First-principles data

According to r2SCAN, protoenstatite (MgSiO3) has a ΔE_f of -3.06 eV per atom. Experimentally, MgSiO3 (Pbcn) has a formation enthalpy of -3087.9 kJ/mol for Mg2Si2O6, or -3.2004 eV/atom (protoenstatite, 298 K).

According to r2SCAN+rVV10, rhombohedral KNa(BH4)2 [R-3m] has a volumetric mass density of 1.24 g/cm^3, an energy relative to competing phases of 11 meV/atom and a cohesive energy of the solid of 3.19 eV per atom.

At the r2SCAN level, Ba4Pb3O10 [Cmce] (remark: without LO-TO splitting) shows a highest optical phonon frequency at Γ of 625 1/cm.

At the r2SCAN+rVV10 level, ZnGeCl [P-3m1] shows a volumetric mass density of 4.16 g/cm^3 and a cohesive energy of the solid of 2.96 eV per atom.